Simulation summary

| Crystal | Space group | Theory | Result |
|---|---|---|---|
| Ba2CaAmO6 | P21/c | r²SCAN | Bader partial charge averaged over Ba sites 1.59 e; Bader partial charge averaged over Ca sites 1.58 e; Bader partial charge averaged over Am sites 2.48 e; Bader partial charge averaged over O sites -1.21 e |
| Nd3Si2S8I | C2/c | r²SCAN | Bader partial charge averaged over Nd sites 2.01 e; Bader partial charge averaged over Si sites 2.73 e; Bader partial charge averaged over S sites -1.36 e; Bader partial charge averaged over I sites -0.61 e |
| BaAl2Sb2 (barium aluminum antimonide) | No. 166 | r2SCAN+rVV10 | Bader partial charge averaged over Ba sites 1.26 e; Bader partial charge averaged over Sb sites -1.81 e |
| C14H20O4 | No. 2 | r2SCAN+rVV10 | Bader partial charge averaged over C sites 0.24 e; Bader partial charge averaged over H sites 0.07 e; Bader partial charge averaged over O sites -1.18 e |
| Ba5RhAg | P21/m | r²SCAN | Bader partial charge averaged over Ba sites 0.72 e; Bader partial charge averaged over Rh sites -1.89 e; Bader partial charge averaged over Ag sites -1.73 e |
| Zr2GaC (zirconium gallium carbide) | No. 166 | r²SCAN | Bader partial charge averaged over Zr sites 1.66 e; Bader partial charge averaged over Ga sites -1.14 e; Bader partial charge averaged over C sites -2.18 e |
| Sc3Co7Ni2 | R-3m | r²SCAN | Bader partial charge averaged over Sc sites 1.54 e; Bader partial charge averaged over Co sites -0.52 e; Bader partial charge averaged over Ni sites -0.49 e |
| RhBa6As2I3 | No. 12 | r2SCAN+rVV10 | Bader partial charge averaged over Ba sites 1.29 e; Bader partial charge averaged over Rh sites -1.61 e; Bader partial charge averaged over As sites -1.83 e; Bader partial charge averaged over I sites -0.82 e |